First-principles data

W₃CrMo₂N₆ (R3) was studied in DFT-PBE (remark: doubtful: it includes the strain energy of another functional's geometry), where its mixing enthalpy with respect to R3 WMoN₂ and R3 WCrN₂ equals 5.144 meV/atom.